First-principles data

GeSi2N4 [P21/m], +1% uniaxial strain along [010]
functional: GGA-PBEsol
longest distance from Ge to its first shell of neighbours: 1.852 Å
mean transverse strain: -0.195 %

Si7Ge3Sn4 [Imm2], +1% uniaxial deformation along [010]
functional: r²SCAN
longest distance from Ge to its first shell of neighbours: 2.605 Å
mean transverse strain: -0.231 %

BaGe [Cmcm], +2% uniaxial strain along [100]
functional: GGA-PBE
longest distance from Ge to its first shell of neighbours: 2.678 Å
mean transverse strain: -0.597 %

Zn2GeSiN4 [Pc], biaxial ε∥ = +1.5%, (001) plane
functional: GGA-PBEsol
longest distance from Ge to its first shell of neighbours: 1.883 Å
strain normal to the (001) plane: -0.993 %

Sn3GeSi2N8 [Pm], +1% uniaxial deformation along [001]
functional: GGA-PBE
longest distance from Ge to its first shell of neighbours: 1.878 Å
mean transverse strain: -0.354 %

Ge4S2SeTe [Pm], -1% biaxial strain in the (001) plane
functional: rev-vdW-DF2
longest distance from Ge to its first shell of neighbours: 2.809 Å
strain normal to the (001) plane: 0.437 %

Ti2SiGe [C2/m], biaxial ε∥ = -3.6%, (010) plane
functional: GGA-PBEsol
longest distance from Ge to its first shell of neighbours: 2.952 Å
strain normal to the (010) plane: 3.857 %

Sn3Ge [C2/c], biaxial ε∥ = -2.4%, (001) plane
functional: GGA-PBEsol
longest distance from Ge to its first shell of neighbours: 3.051 Å
strain normal to the (001) plane: 2.543 %

Ni2GeSi [Pmc21]
functional: GGA-PBEsol
longest distance from Ge to its first shell of neighbours: 2.416 Å

SnSi3C2Ge2 [Pmm2]
functional: r²SCAN
longest distance from Ge to its first shell of neighbours: 2.407 Å

GeSi3O8 [C2], biaxial ε∥ = -1%, (001) plane
functional: GGA-PBE
longest distance from Ge to its first shell of neighbours: 1.755 Å
strain normal to the (001) plane: -0.032 %

W3Ge2Si4 [Cm], +1.5% biaxial strain in the (001) plane
functional: r²SCAN
longest distance from Ge to its first shell of neighbours: 2.722 Å
strain normal to the (001) plane: -0.683 %

GeSi3 [C2/m], +1.5% uniaxial deformation along [100]
functional: GGA-PBE
longest distance from Ge to its first shell of neighbours: 2.453 Å
mean transverse strain: -0.251 %

Pb2GeSi5 [Cmm2], -0.8% uniaxial deformation along [001]
functional: GGA-PBE
longest distance from Ge to its first shell of neighbours: 2.691 Å
mean transverse strain: 0.237 %

Si2GeO6 [C222], biaxial ε∥ = +1.5%, (001) plane
functional: GGA-PBEsol
longest distance from Ge to its first shell of neighbours: 1.734 Å
strain normal to the (001) plane: -1.909 %

GeO2 [Cc], +1.5% biaxial strain in the (001) plane
functional: GGA-PBE
longest distance from Ge to its first shell of neighbours: 1.775 Å
strain normal to the (001) plane: -0.602 %

Sn2GeSi [Pmm2], +1% uniaxial deformation along [001]
functional: GGA-PBE
longest distance from Ge to its first shell of neighbours: 2.682 Å
mean transverse strain: -0.289 %

MnGeO4 [Cmmm]
functional: GGA-PBE
longest distance from Ge to its first shell of neighbours: 1.953 Å

Ni4SiGe3 [Pm], biaxial ε∥ = +2%, (001) plane
functional: GGA-PBE
longest distance from Ge to its first shell of neighbours: 2.903 Å
strain normal to the (001) plane: -2.180 %

ε1-Cu3Ge
functional: GGA-PBEsol
longest distance from Ge to its first shell of neighbours: 2.645 Å

Pt2GeSi [Pmma], biaxial ε∥ = +3%, (001) plane
functional: GGA-PBE
longest distance from Ge to its first shell of neighbours: 2.678 Å
strain normal to the (001) plane: -1.776 %

SnGe3O8 [Cmmm]
functional: GGA-PBEsol
longest distance from Ge to its first shell of neighbours: 1.963 Å

GeHf2O6 [C222], biaxial ε∥ = +0.5%, (100) plane
functional: GGA-PBE
longest distance from Ge to its first shell of neighbours: 1.758 Å
strain normal to the (100) plane: -0.685 %

W3MoGeSi7 [Amm2], biaxial ε∥ = -3%, (010) plane
functional: r²SCAN
longest distance from Ge to its first shell of neighbours: 2.632 Å
strain normal to the (010) plane: 1.564 %

TiNbGe2Si2 [C2], biaxial ε∥ = -1.6%, (100) plane
functional: GGA-PBE
longest distance from Ge to its first shell of neighbours: 3.306 Å
strain normal to the (100) plane: 0.715 %

Mg2CdGe3O6 [Cm], at 9 GPa
functional: GGA-PBEsol
longest distance from Ge to its first shell of neighbours: 2.086 Å
change in volume: -14.66 %

W5Ge3Si7 [Fmm2], -2% uniaxial deformation along [100]
functional: GGA-PBE
longest distance from Ge to its first shell of neighbours: 2.723 Å
mean transverse strain: 0.302 %

CoCuGeSi [Pm], +0.8% uniaxial deformation along [010]
functional: GGA-PBEsol
longest distance from Ge to its first shell of neighbours: 2.767 Å
mean transverse strain: -0.302 %

Ge3Si3N8 [Pm], +0.75% biaxial strain in the (100) plane
functional: GGA-PBE
longest distance from Ge to its first shell of neighbours: 1.876 Å
strain normal to the (100) plane: -0.597 %

SiGe [Pmm2]
functional: DFT-LDA
longest distance from Ge to its first shell of neighbours: 2.429 Å

W3GeSi5 [Imm2], biaxial ε∥ = +1.6%, (001) plane
functional: GGA-PBE
longest distance from Ge to its first shell of neighbours: 2.722 Å
strain normal to the (001) plane: -0.529 %

Ge2Si4C [Cm], biaxial ε∥ = -3%, (010) plane
functional: DFT-LDA
longest distance from Ge to its first shell of neighbours: 2.362 Å
strain normal to the (010) plane: 1.877 %